Simulation summary

Task: estimate the r2SCAN result for Al2 C3 V5 (R-3m) ([1-100], [11-20] shear strain component = +1.5%).
Answer: average nearest-neighbor distance ⟨dNN⟩ 2.147 Å, d_min(V–first shell) 1.982 Å and maximum distance from V to its first-shell neighbors 2.087 Å

Q: What does HSE06 give for AgAlO2 (P63/mmc) (+2.4% biaxial strain in the (11-20) plane, other dimensions held)?
A: The average nearest-neighbor distance ⟨dNN⟩ is 1.991 Å, the d_min(Al–first shell) is 1.935 Å and the maximum distance from Al to its first-shell neighbors is 1.968 Å.

Q: What does PBEsol give for Nb5Zn (P4/mmm) (on the lattice of Zr5Zn)?
A: The average nearest-neighbor distance ⟨dNN⟩ is 2.945 Å and the avg. NN distance at the Nb site (12 neighbors) is 3.056 Å.

Task: estimate the PBEsol result for Cu8 In2 Sb1 (C2/m) (same cell size and shape as Ag8In2Sb).
Answer: average nearest-neighbor distance ⟨dNN⟩ 2.663 Å and average first-shell bond length around the Cu site 2.864 Å

Q: What does r2SCAN give for Mg1 Sc1 Si6 (P4/mmm) (same cell size and shape as MgScGa6)?
A: The average nearest-neighbor distance ⟨dNN⟩ is 2.804 Å and the avg. NN distance at the Si site (12 neighbors) is 2.902 Å.

Q: What does r2SCAN give for Ca2AlGaN2 (P4mm) (on the lattice of Ca2InGaN2)?
A: The average nearest-neighbor distance ⟨dNN⟩ is 2.074 Å and the average first-shell bond length around the Al site is 1.810 Å.

Task: estimate the r2SCAN result for Ag1 Cu1 Se2 (P21/c).
Answer: average nearest-neighbor distance ⟨dNN⟩ 2.417 Å, a 6.305 Å, cell parameter along the c axis 6.279 Å, cell angle beta (conventional cell) 106.3 deg and avg. NN distance at the Se site (3 neighbors) 2.469 Å

Q: What does HSE06+D3 give for C4H8N2O2Se (P-1) (+3% axial strain along [010] at fixed cross-section)?
A: The average nearest-neighbor distance ⟨dNN⟩ is 1.168 Å, the d_min(Se–first shell) is 1.891 Å and the maximum distance from Se to its first-shell neighbors is 1.932 Å.

Task: estimate the r2SCAN result for Au4 Ba1 Pb4 Sr3 (C2/m) (same cell size and shape as BaSr3Au4Sn4).
Answer: average nearest-neighbor distance ⟨dNN⟩ 2.969 Å and avg. NN distance at the Pb site (3 neighbors) 2.795 Å

Q: What does r2SCAN give for Ge1 S7 Se1 Sn3 (R3m) (same cell size and shape as HfSn3S7Se)?
A: The average nearest-neighbor distance ⟨dNN⟩ is 2.525 Å and the avg. NN distance at the Ge site (6 neighbors) is 2.471 Å.

Q: What does r2SCAN give for Cd1 Rh1 Si2 (P4/nmm) (same cell size and shape as ZnRhSi2)?
A: The average nearest-neighbor distance ⟨dNN⟩ is 2.444 Å and the avg. NN distance at the Cd site (13 neighbors) is 2.890 Å.

Task: estimate the r2SCAN result for Au1 Nb6 Zr1 (Amm2) (same cell size and shape as TaNb6Au).
Answer: average nearest-neighbor distance ⟨dNN⟩ 2.810 Å and avg. NN distance at the Zr site (14 neighbors) 3.067 Å